CoBi$_2$O$_5$ (space group P1) (non-spin-polarized) was studied in r2SCAN+U+rVV10, where its ΔH$_f$ equals -1.3 eV atom⁻¹.
SnTiAg$_2$O$_6$ (space group P2/m) was studied in r2SCAN+rVV10, where its maximum local magnetic moment equals 0.38 μ_B and its magnetic polarization J equals 0.00 T.
Within r2SCAN+rVV10, Ni$_3$WP$_4$ (space group P$\bar{6}$m2) is found to have a mean atomic volume of 13 Å³/atom.
BiLaSbO$_6$ (space group C2/c) was studied in r2SCAN+rVV10, where its magnetic moment per atom equals 0.0 μ_B/atom.